DFT results

Q: What does LDA give for TiTaV2Ge2 in P4mm, no. 99?
A: The theoretical band-gap energy is 0.00 eV.